HfTa2N in P4/nmm (at 4 GPa) was studied in PET-OMat-S (machine-learned potential) (remark: without LO-TO splitting), where its highest zone-center phonon frequency equals 560 cm-1.
Within DFT (r2SCAN), YSeO3F in P21/m (uniaxially strained by -0.75% along [100]) (remark: without LO-TO splitting) is found to have a highest zone-center phonon frequency of 866 cm-1.
Within DFT-PBEsol, BaSb2B2O7 in R32 (remark: without LO-TO splitting) is found to have a highest zone-center phonon frequency of 996 cm-1.
Within rVV10, ZrTaSe2Te2 in P3m1 (constrained to the ZrPtSe2Te2 lattice) (remark: without LO-TO splitting) is found to have a highest zone-center phonon frequency of 226 cm-1.